HfO4W in Cmmm, (010) surface, 6.9 Å film; GGA-PBEsol; surface energy σ: 1.0 J m-2
AlCo2Ni in I4/mmm; GGA-PBE; cell parameter a: 3.541 angstrom; cell length c: 7.293 angstrom
CoIrNi5PdSi8 in Pm; MACE-MPA-0 (machine-learned potential); ΔHf: -0.5 eV atom⁻¹
MoReS8W2, neutral S-on-W antisite in a sheet, 36-atom cell; GGA-PBEsol; work function φ: 4.4 eV
ordered In0.5Al0.5Sb in P3m1, neutral Al-on-In antisite, 36-atom cell, from the pure elements; r²SCAN; formation energy E_f: -0.1 eV
CuSe2Zn in R3m, (11-20) surface, 5.9 Å film; r2SCAN+D3(BJ) (remark: doubtful: it includes the strain energy of another functional's geometry); surface energy σ: 0.7 J m-2
ordered Hf0.5Ti0.5N in Pmmn, substitutional Sn on the Ti site, 1 in 8; r²SCAN; ΔE_sub: 6.7 eV
ordered Ta0.5Nb0.5P in Imm2, neutral Ta vacancy, 36-atom cell, from the pure elements; GGA-PBEsol (remark: doubtful: it includes the strain energy of another functional's geometry); formation energy E_f: 4.7 eV
IrO4Ti in I-4m2, (100) surface, 5.8 Å film; GGA-PBE; surface energy σ: 0.8 J m-2
ordered Sb2S0.5SeTe1.5, substitutional As on the Se site (6-fold site) in a sheet, 1 in 4; HSE (remark: doubtful); net spin magnetization integrated over the cell: 0.500 μ_B; maximum local spin moment: 0.074 μ_B
GeZr in Fm-3m; GGA-PBEsol; density of states within about 0.2 eV of the Fermi energy: 0.250 states/eV per atom; mean carrier speed at the Fermi energy: 4.684 10⁵ m/s
GeSb2Te4 in R3m, sheet, 2 layers; r²SCAN (remark: doubtful); valence band maximum below the vacuum level: 4.2 eV